First-principles data

r2SCAN with HSE06 band edges predicts that Mg on Si's site in 4H-SiC (P63mc) (on the 2a site with 4 C neighbours at a mean 1.88 Å, in the growth that favours it most, with chemical potentials relative to the elements of -0.01 eV for Mg and -0.59 eV for Si) (remark: a lower state may be missing; not checked against measurements) has a charge-state -2 formation energy (EF at the VB maximum) of 6.22 eV and a defect formation energy with EF halfway between the VBM and CBM of 3.08 eV.